According to HSE06 hybrid DFT, the C-Zr pair (C_O–Zr_Hf) in orthorhombic HfO2 in Pca21 (charge +1, spin 1/2, on the O site with 4 Hf at a mean 2.18 Å, about C1 symmetry, nucleus: Zr with 7 O at 1.97 to 2.80 Å and 1 C at 2.25 Å, part of the defect, 2.25 Å from the atom with the most spin) (remark: the isotropic part is numerically unsure by about 3 MHz; the electron may be partly the host's own; the isotropic part lacks core polarization) has an isotropic hyperfine parameter a for zirconium-91 of 6.58 MHz. At the r²SCAN molecular dynamics level, one impact of a neutral 25 eV Ar atom on low-quartz SiO2(0001) with 9.7 geminal silanols per square nanometre, in which 6.3 OH per square nanometre have been exchanged for Cl (normal incidence, aimed 0.1 Å from the highest Si atom, on a line passing 1.97 Å from Cl 2.7 Å above the top and 1.32 Å from H 1.7 Å above the top, slab at 0 K, depth measured below the host's highest atom, negative above it) (remark: the total energy wasn't well conserved; one trajectory, not a mean) shows an instantaneous projectile kinetic energy (t = 37.8 fs) of 21.19 eV, an instantaneous projectile kinetic energy (t = 44.2 fs) of 16.90 eV, an instantaneous projectile kinetic energy (t = 51.1 fs) of 6.22 eV, an instantaneous projectile kinetic energy (t = 89.9 fs) of 0.37 eV, an instantaneous projectile kinetic energy (t = 211.4 fs) of 0.18 eV and an instantaneous projectile kinetic energy (t = 290.9 fs) of 0.72 eV. At the BEEF-vdW on rev-vdW-DF2 geometries level, an ordered monolayer of the alcohol C10H5F17O (R-OH → RO* + H*, R = 1H,1H,2H,2H-perfluorodecyl, H* on a surface anion) on bare (1-102) surface of α-Al2O3 (areal density 2.74 nm⁻², 2-molecule supercell) (remark: not checked against measurements) shows a reaction energy per molecule relative to the uncoated surface and gas-phase molecules (negative = favorable) of -2.22 eV. According to DD-r²SCAN, the Ga-vacancy pair (Ga_Al–V_Al) in AlN (spin magnetic moments of 1 and 0 μB in charge states -2 and -3, respectively, metastable in charge state -2) (remark: such values missed their lab check) has a spectral width of the emission at T = 0 K (e⁻ capture, initial q = -2) of 0.54 eV and an emission bandwidth at 0 K for hole capture by a center of charge -3 of 0.50 eV. According to RPBE ΔSCF on r²SCAN+rVV10 geometries, a C atom (bonded to H and 2 C; one of 5 alike) of intact adsorbed aniline on Mo(110) with one threefold-site O atom per two top-layer Mo atoms (2×1 periodicity) (at a coverage of 0.89/nm²) (remark: not checked against measurements) has a core-level C 1s binding-energy shift (relative to C bonded to H and 2 C in gaseous aniline, a mean over 5 such atoms, after adding the adsorbate-free surface's work function) of -0.52 eV. At the RPBE-D3//r²SCAN+rVV10 level, MeOH adsorbed on graphite(0001) (not dissociated, surface concentration 0.77E14 cm-2) shows an Ead (negative values indicate attraction to the surface) of -0.24 eV. At the BEEF-vdW on rescaled rev-vdW-DF2 geometries level, Sc-terminated ScSi(010) with one Si atom 2.1 Å below the surface replaced by Sn (axis convention c < a < b) (remark: the same calculation in rev-vdW-DF2 missed its lab check on pure metals; reference state: run without spin, though it may be magnetic) shows a segregation energy ΔE_seg referenced to a like site 5.4 Å beneath the surface (negative values favour this site) of -0.08 eV. At the transition-state theory with Eckart tunneling on CCSD(T)//ωB97X-D3(BJ) level, the vapor-phase conversion of Ti(CH3)Cl3 and AlCl3 into TiCl4 and Al(CH3)Cl2 by exchange of ligands (remark: not checked against measurements; overstated, as the saddle lies below the reactants; its basis overbinds saddles with such heavy atoms, so the barrier is probably too low) shows a common logarithm of the high-pressure limiting rate coefficient in cm³ molecule⁻¹ s⁻¹ at 100 °C of -15.6, a common logarithm of the high-pressure limiting rate coefficient in cm³ molecule⁻¹ s⁻¹ at 200 °C of -15.5, a common logarithm of the high-pressure limiting rate coefficient in cm³ molecule⁻¹ s⁻¹ at 300 °C of -15.4 and a common logarithm of the high-pressure limiting rate coefficient in cm³ molecule⁻¹ s⁻¹ at 400 °C of -15.3. At the HSE06 on r²SCAN geometries level, an O atom (neighbours Ga at 1.86 Å (which has 4 O), Ga at 1.87 Å (3 O), Ga at 2.04 Å (4 O); 2.04 Å from the defect) at an O vacancy holding one H (charge 0; as H on metal; the missing O was bonded to 2 Ga and 1 Zn; nearest metals Ga at 1.7 Å, Zn at 2.0 Å, Ga at 2.3 Å, Zn at 3.0 Å and Zn at 3.4 Å) in low-density amorphous InGaZnO4 (5.24 g/cm³) (remark: a learned potential made the glass; it may ionize in a larger cell; this form is never the stable one in HSE06) shows a site-projected s spin magnetisation (PAW sphere) of 0.006 electrons and a p contribution to the atom's net spin in its projector augmented-wave (PAW) sphere of 0.061 electrons. According to r2SCAN meta-GGA, a Zn atom (bonded to 4 O; 2.89 Å from the defect) at an O vacancy holding one H (charge +1; as H on metal; the missing O was bonded to 3 In and 1 Zn; nearest metals In at 2.1 Å, In at 2.2 Å, Zn at 2.6 Å, In at 2.7 Å and Zn at 2.9 Å) in amorphous In-Ga-Zn oxide (In:Ga:Zn = 3:1:1) (remark: such values missed their lab check; a learned potential made the glass; the sign means little, as η is near 1) has an electric quadrupole interaction constant C_Q(⁶⁷Zn) of 20.4 MHz and a η (EFG) of 0.94. According to LDA on r²SCAN+rVV10 geometries, a shorted capacitor of polar (Pca21) Hf0.5Zr0.5O2 (111) between Pt(111) electrodes (6 cation planes thick, ordered alloy, fcc Pt strained to fit the film, abrupt single-domain model, polarization counted from cubic fluorite, with La in place of all the outermost cations and 1/2 O removed for each outermost cation at its top interface, at the top electrode) (remark: the same calculation in r2SCAN+rVV10 missed its lab check; an electrode reconstructed; includes any change in the interface's bonding) has a Φn(P away from electrode) − Φn(P toward electrode) of 0.36 eV. At the RPBE//rev-vdW-DF2 level, the reaction Rh(C2H4)2(acac)* → Rh(C2H4)(acac)* + C2H4* on Rh(211) precovered with 7.9 NH per nm² (1.78 nm² cell, acac: acetylacetonate) (remark: a lower path, on which other bonds change too, may exist; it binds differently on the clean surface) shows a ΔETS relative to the clean surface (gas-phase reference for both) of 1.90 eV. At the LAK on r²SCAN geometries level, an O atom (bonded to 3 In and 1 Ga; 3.56 Å from the defect) at two interstitial H from a split H2 (charge 0; as one H on metal and a hydroxyl; the metals nearest to either H are In at 1.8 Å, Ga at 2.6 Å, In at 2.7 Å, In at 2.7 Å and In at 2.8 Å) in a-InGaO (In:Ga = 2:1) (remark: such values missed their lab check; a learned potential made the glass; the sign means little, as η is near 1) shows a ¹⁷O C_Q of 1.43 MHz. At the PBEsol ΔSCF on r²SCAN+rVV10 geometries level, a surface Si atom (bonded to 3 Si, and to F of the adsorbate; 2.1 Å below the adsorbate-free surface's top heavy atom) beside reacted ClF3 (split into Cl (on Si), 2 × F (on Si) and Cl2FSi (with Cl2Si from the slab, with no bond to the surface)) on Cl–Si(111) (one Si–Cl bond per top-layer atom) (at a coverage of 0.87/nm²) (remark: other products may be lower) shows a binding energy Eb of the silicon 2p3/2 level with respect to the vacuum level of the surface without adsorbates (calibrated to one measured line) of 105.92 eV and a Si 2p3/2 binding energy shift relative to the substrate peak of 0.78 eV. At the rev-vdW-DF2 level, the reaction Co(Me-amd)2(g) + SiHCl3(g) → CoSi(s) + 2 CH3NCNCH3(g) + C2H4(g) + 3 HCl(g) (Me-amd: N,N'-dimethylacetamidinate) (remark: this method missed its lab check, putting depositions too far uphill) shows a ΔrG at 200 °C, pi = 1 bar for every gas of 0.26 eV. At the HSE06 hybrid DFT level, the Cd-Zn pair (Cd_Ga–Zn_Ga) in GaN (charge -1, spin 1/2, about C1 symmetry, nucleus: N with 3 Ga at 1.92 to 1.93 Å and 1 Zn at 2.02 Å, 3.07 Å from the atom with the most spin) (remark: the sign means little, as η is near 1) shows an e²Qq/h (¹⁴N) of -0.34 MHz and a quadrupole asymmetry parameter of 0.99. According to r²SCAN+rVV10, a surface O atom (bonded to 2 Zr, and to Ti of the adsorbate; 0.9 Å below the adsorbate-free surface's top heavy atom; one of 2 alike) beside the adsorbed product of the step O-H* + Ti(OiPr)4 → O-Ti(OiPr)3* + iPrOH on OH-terminated m-ZrO2(001) (7.5 bridging OH nm⁻²) (at a coverage of 0.93/nm²) (remark: the product may have lower forms) has a minimum bond distance r_min(O–Zr) of 2.07 angstrom, a maximum O–Zr bond length of 2.15 angstrom and an O(surface)-Ti(adsorbate) bond distance of 1.98 angstrom. At the r²SCAN molecular dynamics level, one impact of a neutral 25 eV Ar atom on rearranged form of bare β-Si3N4(0001) (incident along the normal, on a line that passes 1.78 Å from N 0.8 Å below the top and 0.46 Å from Si 1.9 Å below the top, slab at 0 K, depths below the host's highest atom, negative above it) (remark: one trajectory, not a mean) shows a potential energy gained by the system at time 171 fs of 6.97 eV. According to r2SCAN meta-GGA, an O atom (bonded to 2 In and 2 Ga; 2.82 Å from the defect) at an O vacancy (charge 0; the missing O was bonded to 2 In and 2 Ga; nearest metals Ga at 1.6 Å, In at 1.8 Å, In at 2.5 Å, Ga at 2.8 Å and Zn at 2.9 Å) in a-In–Ga–Zn–O with cation ratio In:Ga:Zn = 2:3:1 (remark: not checked against measurements; a learned potential made the glass; with the core hole its sign may differ) has an O 1s binding energy shift in the initial-state approximation, relative to the O mean in the pristine film of 0.07 eV and an initial-state O 1s core-level shift (CLS) from the same atom's binding energy in the pristine structure of 0.09 eV.